Compound, Case, Functional, Remark, Result
N2H4* dissociation to 2 NH2* on Mo(110) pre-covered with 10.7 F atoms/nm², periodic surface cell of 1.12 square nanometres, rev-vdW-DF2, this method missed its lab check on clean surfaces' barriers; the layer has a lower arrangement that the search missed, "activation barrier from the adsorbed reactant 0.70 eV; reverse activation barrier from the separately adsorbed products 2.74 eV; energy of the transition state less that on the clean surface, both relative to the gas -0.03 eV"
decomposition of surface-bound NH2N to surface-bound NH2 and nitrogen adatom on Ru(10-15), -, r²SCAN+rVV10//rev-vdW-DF2, the same calculation in rev-vdW-DF2 missed its lab check, activation barrier from the adsorbed reactant 0.28 eV